r²SCAN run on Si₄C [I-4m2, No. 119] finished: electronic density of states near the Fermi level (within about 0.2 eV) = 0.076 states/eV per atom